Computed values

With vdW-DF-cx, we obtain for NbVN2 (Pmmn) (remark: doubtful: it includes the strain energy of another functional's geometry) an energy relative to the P-6m2 order of -26.69 meV/atom.

Calculations on ZrSe2 (P42/nmc) with PBE yield a volume of 24.4 Å³ per atom.

With rigid-ion Morse (force field), we obtain for ZnSn2O5 (Cmcm) a volume of 12.9 Å³ per atom.

With PBEsol, we obtain for Co3NiSi8 (R-3m) ((0001) in-plane biaxial strain of -3%) a volume of 12.1 Å³ per atom.

Calculations on Hg5S3Se2 (R3m) (+1% biaxial strain in the (0001) plane) with PBEsol yield a volume of 27.1 Å³ per atom.

Calculations on Cr3Si (Pm-3n) (-3.6% biaxial strain in the (111) plane) with LAK yield a density of states within about 0.2 eV of the Fermi level of 0.625 states/eV per atom, an energy relative to the unstrained cell of 53.09 meV/atom and a mean in-plane stress, positive in tension of -21.27 GPa.

With PBE, we obtain for rock-salt aluminium nitride a static dielectric constant of 20.2. Measurements on AlN (hexagonal, P63mc) find a static permittivity of 8.9 (at 1 MHz).

Calculations on TiTaRu2 (P4/mmm) with PBEsol yield a lowest optical phonon at the zone centre (negative if imaginary) of 127.2 cm⁻¹.

With PET-OMAD-S (machine-learned potential), we obtain for TiTa4Ru5 (P4/mmm) (remark: without LO-TO splitting) a highest zone-center phonon frequency of 285 cm⁻¹.

Calculations on WPO5 (Pnma) with r²SCAN (remark: doubtful) yield a density of states within about 0.4 eV of the Fermi level of 0.361 states/eV per atom.

With GFN1-xTB (tight binding), we obtain for Si2CN4 (Aea2) a mean electron effective mass of 1.60 electron masses.

With SevenNet-0 (machine-learned potential), we obtain for MoTiTe4 (P4/mmm) ((001) in-plane biaxial strain of +1.5%) an energy relative to the unstrained cell of 4.851 meV/atom and a mean in-plane stress, positive in tension of 1.957 GPa.